Calculated properties

Calculations on monoclinic Ba2UBe2As4 in C2/m, no. 12 with r²SCAN yield a shortest Be–As bond length of 2.32 Å, a shortest U–As bond length of 2.86 Å and a shortest Ba–As bond length of 3.28 Å.
Calculations on monoclinic C7H7LiO4 in P21/c, no. 14 with r2SCAN+rVV10 yield a shortest H–O bond length of 0.98 Å, a shortest H–C bond length of 1.08 Å, a shortest C–O bond length of 1.26 Å, a nearest-neighbour spacing d(C–C) of 1.38 Å and a shortest Li–O bond length of 1.88 Å.
Calculations on tetragonal AgV2F11 in I4/mcm, no. 140 with r²SCAN yield a shortest V–F bond length of 1.70 Å and a shortest Ag–F bond length of 2.56 Å.
Calculations on rhombohedral Zr2Pd3Au3 in R32, no. 155 with r²SCAN yield a shortest Pd–Au bond length of 2.59 Å and a shortest Zr–Pd bond length of 2.88 Å.
With r2SCAN+U, we obtain for orthorhombic BiCu2F8 in I222, no. 23 a shortest Cu–F bond length of 1.89 Å and a shortest Bi–F bond length of 2.22 Å.
Calculations on K2SeF6 in P-3m1 with r²SCAN yield a shortest Se–F bond length of 1.95 Å and a shortest K–F bond length of 2.80 Å.
With r²SCAN, we obtain for tetragonal ZrTa in P4/nmm, no. 129 a nearest-neighbour spacing d(Ta–Ta) of 2.79 Å and a shortest Zr–Ta bond length of 3.01 Å.
Calculations on tetragonal Ca2Ni4RhGe3 in P-4m2, no. 115 with r²SCAN yield a shortest Ni–Ge bond length of 2.34 Å, a shortest Ni–Rh bond length of 2.43 Å and a shortest Ca–Ni bond length of 3.04 Å.
Calculations on orthorhombic NaIn2VCl6 in Pnnm, no. 58 with r2SCAN+U+rVV10 yield a shortest V–Cl bond length of 2.37 Å, a shortest Na–Cl bond length of 2.66 Å and a shortest In–Cl bond length of 3.21 Å.
Calculations on tetragonal SrPdCuSbAs in P4/nmm, no. 129 with r²SCAN yield a shortest Pd–As bond length of 2.53 Å, a shortest Cu–Sb bond length of 2.66 Å and a shortest Sr–As bond length of 3.36 Å.
Calculations on triclinic C4H6N2O6 in P-1, no. 2 with r2SCAN+rVV10 yield a shortest H–O bond length of 0.97 Å, a shortest H–N bond length of 1.03 Å and a shortest C–O bond length of 1.21 Å.
With r²SCAN, we obtain for tetragonal Cr2MnPt9 in P4/mmm, no. 123 a shortest Cr–Pt bond length of 2.75 Å, a nearest-neighbour spacing d(Pt–Pt) of 2.75 Å and a shortest Mn–Pt bond length of 2.76 Å.
Calculations on K2HgSn in Cmcm with r²SCAN yield a shortest Hg–Sn bond length of 2.78 Å and a shortest K–Sn bond length of 3.69 Å.
Calculations on Sr2PbTe3 in Immm with r2SCAN+rVV10 yield a shortest Pb–Te bond length of 3.29 Å and a shortest Sr–Te bond length of 3.30 Å.
Calculations on antiperovskite Ca3GeN with r²SCAN yield a shortest Ca–N bond length of 2.40 Å and a shortest Ca–Ge bond length of 3.39 Å.
With r²SCAN, we obtain for NaRa2PuO6 in Fm-3m a shortest Pu–O bond length of 2.00 Å, a shortest Na–O bond length of 2.33 Å and a shortest Ra–O bond length of 3.06 Å.
Calculations on hexagonal Nb2Mn3Pt in P63/mmc, no. 194 with r²SCAN yield a nearest-neighbour spacing d(Mn–Mn) of 2.43 Å, a shortest Mn–Pt bond length of 2.56 Å and a shortest Nb–Mn bond length of 2.95 Å.
With r²SCAN, we obtain for Fe2VS4 in Cm a shortest Fe–S bond length of 2.31 Å and a shortest V–S bond length of 2.34 Å.
With r2SCAN+rVV10, we obtain for rhombohedral K3InU3S8 in R-3m, no. 166 a shortest In–S bond length of 2.71 Å, a shortest U–S bond length of 2.77 Å and a shortest K–S bond length of 3.17 Å.
With r2SCAN+U, we obtain for Ni5MnO4(BO3)2 in Pmc21 a shortest B–O bond length of 1.37 Å, a shortest Mn–O bond length of 1.92 Å and a shortest Ni–O bond length of 1.93 Å.
Calculations on monoclinic Pt2SnBi3 in Pm, no. 6 with r2SCAN+rVV10 yield a shortest Pt–Sn bond length of 2.67 Å and a shortest Pt–Bi bond length of 2.73 Å.
With r²SCAN, we obtain for rhombohedral In3Zr3TiS8 in R-3m, no. 166 a shortest Ti–S bond length of 2.51 Å, a shortest Zr–S bond length of 2.58 Å and a shortest In–S bond length of 3.14 Å.
Calculations on BiAsO4 in Cmcm with r²SCAN yield a shortest As–O bond length of 1.68 Å and a shortest Bi–O bond length of 2.35 Å.
With r2SCAN+rVV10, we obtain for triclinic C2H10ClFeN6O3S2 in P-1, no. 2 a shortest H–Cl bond length of 2.19 Å.
With r2SCAN+rVV10, we obtain for monoclinic Rb2Sc2USe6 in C2/m, no. 12 a shortest Sc–Se bond length of 2.72 Å, a shortest U–Se bond length of 2.82 Å and a shortest Rb–Se bond length of 3.38 Å.
Calculations on monoclinic Na2PdH2F8 in C2/m, no. 12 with r²SCAN yield a shortest H–F bond length of 0.96 Å, a shortest Pd–F bond length of 1.92 Å and a shortest Na–F bond length of 2.34 Å.
With r²SCAN, we obtain for tetragonal Nb5Rh4Au in P4/mmm, no. 123 a shortest Nb–Rh bond length of 2.77 Å and a nearest-neighbour spacing d(Au–Au) of 2.84 Å.
With r2SCAN+U, we obtain for monoclinic KCr2O4 in P2/m, no. 10 a shortest Cr–O bond length of 1.94 Å and a shortest K–O bond length of 2.70 Å.
Calculations on Na3LiCoTeO6 in C2 with r2SCAN+U yield a shortest Te–O bond length of 1.94 Å, a shortest Co–O bond length of 2.13 Å, a shortest Li–O bond length of 2.17 Å and a shortest Na–O bond length of 2.29 Å.
Calculations on VCrPd in P4/nmm with r²SCAN yield a nearest-neighbour spacing d(Cr–Cr) of 2.55 Å and a shortest V–Pd bond length of 2.58 Å.
Calculations on EuY2S3 in P-3m1 with r²SCAN yield a shortest Y–S bond length of 2.76 Å and a shortest Eu–S bond length of 2.89 Å.
Calculations on Ta6Cr7 in R-3m with r²SCAN yield a nearest-neighbour spacing d(Cr–Cr) of 2.41 Å and a nearest-neighbour spacing d(Ta–Ta) of 2.64 Å.